When self-trapped holes (a peroxide at charge +2) in amorphous In-Ga oxide (In:Ga = 1:5) is calculated with DD-PBE0 (remark: a learned potential made the glass; not checked against measurements, and a related check on crystals missed), the standard deviation over sites at the top of the valence band of the transition level (+2/0) is 0.16 eV and the standard deviation over sites at the top of the valence band of the transition level above valence band (+2/0) is 0.12 eV.